CoSi2 (Fm-3m), V_Si–He complex, He coordinated by 7 Si and 6 Co; DFT-r2SCAN; energy quantum of the softest of the three localised helium vibrations with the host held fixed: 70 meV; intermediate ħω of the three localized He modes in a rigid host lattice: 87 meV; highest He vibrational frequency ħω in the rigid-lattice approximation: 87 meV